Calculated properties

## ordered Ga₀.₇₅Al₀.₂₅P (P4̄3m), iridium-on-gallium substitution (Ir(Ga)), alloy with ordered site occupancies
HSE06 results
remark: a lower state may be missing
300 K emission peak width (FWHM) for capture of a CBM electron by the +1 charge state: 0.27 eV

## MgZnO2 (Pmc21), Mo on Mg's site, an ordered alloy
HSE06 results
remark: a less sure level
300 K emission peak width (FWHM) for capture of a CBM electron by the +3 charge state: 0.78 eV

## corundum-type gallium oxide, manganese in an interstitial position (Mnᵢ)
HSE06 results
remark: a lower state may be missing; this method missed its lab check on levels
300 K emission peak width (FWHM) for capture of a VBM hole by the +2 charge state: 0.83 eV

## MgZnSe2 (P-4m2), Fe on Zn's site, an ordered alloy
HSE06 results
remark: this method missed its lab check on levels
300 K emission peak width (FWHM) for capture of a CBM electron by the +1 charge state: 0.32 eV

## α-quartz GeO2 (P3121), Pt on Ge's site
HSE06 results
300 K emission peak width (FWHM) for capture of a VBM hole by the -1 charge state: 0.66 eV

## ordered Mg₀.₂₅Zn₀.₇₅Se (P4̄3m), arsenic-on-zinc substitution (As(Zn)), alloy with ordered site occupancies
DD-RSH-CAM results
300 K emission peak width (FWHM) for capture of a VBM hole by the 0 charge state: 0.55 eV

## cubic ceria, cobalt in an interstitial position (Coᵢ)
DD-RSH-CAM results
remark: a lower state may be missing; this method missed its lab check on levels
300 K emission peak width (FWHM) for capture of a VBM hole by the +1 charge state: 0.58 eV

## zircon (ZrSiO₄), tantalum-on-zirconium substitution (Ta(Zr))
DD-RSH-CAM results
remark: this method missed its lab check on levels
300 K emission peak width (FWHM) for capture of a VBM hole by the 0 charge state: 0.75 eV

## rhombohedral aluminum fluoride, calcium-on-aluminum substitution (Ca(Al))
HSE06 results
remark: not checked against measurements
300 K emission peak width (FWHM) for capture of a CBM electron by the 0 charge state: 1.09 eV

## rhombohedral yttrium oxyfluoride (R3̄m), nitrogen-on-oxygen substitution (N(O))
HSE06 results
remark: not checked against measurements
300 K emission peak width (FWHM) for capture of a CBM electron by the 0 charge state: 0.72 eV

## MgZn7Se8 (F-43m), interstitial C, an ordered alloy
HSE06 results
remark: a lower state may be missing; this method missed its lab check on levels
300 K emission peak width (FWHM) for capture of a CBM electron by the +1 charge state: 0.42 eV